Simulation summary

| crystal | case | functional | remark | result |
|---|---|---|---|---|
| α-cristobalite SiO2(101) with 4.9 single silanols per nm² | reaction O-Ta(NMe2)3(OH)* + H2O → O-Ta(NMe2)2(OH)2* + HNMe2 (co-reactant's ligand exchange; following O-H* + Ta(NMe2)5 → O-Ta(NMe2)4* + HNMe2 and then O-Ta(NMe2)4* + H2O → O-Ta(NMe2)3(OH)* + HNMe2; the grafted Ta is bonded to one O of the surface), 1.63 nm² cell | r²SCAN+rVV10 | this method missed its lab check on barriers | activation barrier (from the adsorbed state) 0.50 eV; transition-state energy (relative to the separated reactants) -0.60 eV; reverse barrier (from the adsorbed products) 1.08 eV; overall barrier (largest rise from any state to a later one, desorption included) 1.08 eV |
| Ge(111), with one Br on each top Ge atom | etch step (*Ge)3GeBr + HF(g) → (*Ge)2GeBrF + *GeH (HF breaking the Ge-Ge back bond), 1.25 nm² cell | rev-vdW-DF2//r²SCAN+rVV10 | r2SCAN+rVV10 missed its lab check on barriers; a higher saddle may lie on the way; other bonds change too | activation barrier (from the adsorbed state) 2.50 eV; transition-state energy (relative to the separated reactants) 2.33 eV; overall barrier (largest rise from any state to a later one) 2.50 eV |